## cubic LaFeO$_3$ (Pm-3m, No. 221)
TPSS results
net magnetic moment: 0.52 μB/atom
measured: LaFeO3 (orthorhombic perovskite, Pnma): saturation moment per atom 0.0088 μB (single crystal, in a saturating field, weak ferromagnetic moment of canted antiferromagnet)

## tetragonal Ca$_5$Ni$_2$VO$_{10}$ (I4/mmm, No. 139)
PBE+U results
net magnetic moment: 0.17 μB/atom

## orthorhombic Ba$_4$AlFeNb$_2$O$_{12}$ (Amm2, No. 38), +3% uniaxial strain along [010]
vdW-DF-cx results
net magnetic moment: 0.25 μB/atom

## orthorhombic Ti$_5$MnSn$_5$ (Immm, No. 71)
PBE results
net magnetic moment: 0.13 μB/atom

## cubic CoPtNi$_6$ (Fm-3m, No. 225)
WC results
net magnetic moment: 0.74 μB/atom

## TaV2WO8 (Cmm2), on the lattice of TaNb2WO8
r2SCAN results
net magnetic moment: 0.42 μB/atom

## Na2NiVO4 (Imma)
PBE+U results
net magnetic moment: 0.38 μB/atom

## tetragonal Sr$_2$ZrRuO$_6$ (P4/mmm, No. 123)
r2SCAN results
remark: not the ground state
net magnetic moment: 0.21 μB/atom

## rhombohedral FeNiHf$_2$O$_6$ (R3, No. 146), +3% biaxial strain in the (0001) plane
PBEsol results
net magnetic moment: 0.60 μB/atom

## orthorhombic Ba$_2$Mn$_2$Sb$_3$Bi (Immm, No. 71), +3% biaxial strain in the (001) plane
PBE results
net magnetic moment: 0.00 μB/atom

## tetragonal CrNbS$_2$O$_{10}$ (P4, No. 75)
AM05 results
net magnetic moment: 0.19 μB/atom

## MnCo (P4/mmm), -1% biaxial strain in the (110) plane
PBE results
net magnetic moment: 0.45 μB/atom